Si: silicon with 3 Si added, structure ebdbef
functional: r2SCAN meta-GGA
energy change from the start: -1.36 eV

Ru: the Ru(0001) surface with 4 N added, structure b5dd9d
functional: PBEsol
energy change from the start: -1.30 eV

HfO2: monoclinic HfO2 with 2 N and 1 Si added, and 1 Hf and 1 O removed, structure b3cdc1
functional: r2SCAN meta-GGA
energy change from the start: -1.18 eV

GaN: the GaN(10−10) surface with 2 Cl and 1 H added, structure d99123
functional: PBEsol
energy change from the start: -0.27 eV

MoS2: monolayer MoS2 with 2 Mo and 1 Pd added, structure ae7bed
functional: PBEsol
energy change from the start: -2.63 eV

In2O3: In2O3 with 1 Ga, 1 Sn and 1 H added, and 2 In and 1 O removed, in charge state +2, structure 77e9ba
functional: r2SCAN meta-GGA
energy change from the start: -0.37 eV

ZrO2: monoclinic ZrO2 with 1 C and 2 Si added, and 2 Zr removed, structure 0b00db
functional: PBEsol
energy change from the start: -0.87 eV

Al2O3: α-Al2O3 with 4 N added and 2 O removed, in charge state −2, structure 378a0f
functional: r2SCAN meta-GGA
energy change from the start: -0.82 eV

SiO2: α-quartz with 2 O removed, structure a9a4ad
functional: r2SCAN meta-GGA
energy change from the start: -0.19 eV

BN: monolayer hexagonal BN with 2 O added, and 1 B and 2 N removed, structure c2a6f7
functional: PBEsol
energy change from the start: -2.38 eV

MgO: MgO with 2 B and 1 H added, and 2 Mg removed, in charge state +1, structure 1b59aa
functional: PBEsol
energy change from the start: -2.68 eV

Ge: germanium with 1 B and 1 N added, and 3 Ge removed, in charge state −1, structure 8283a1
functional: PBEsol
energy change from the start: 0.44 eV